Simulation summary

magnesium zirconate (MgZrO₃) [R3c, no. 161]; first-order quasi-harmonic phonons in HSE06 (with r²SCAN's k-mesh correction); mean atomic volume at 300 K from the HSE06 hybrid functional with lattice vibrations included 11.58 Å^3/atom; proportion of the positive thermal expansion contribution cancelled by negative-Grüneisen phonons at 300 K in HSE06 0.00 %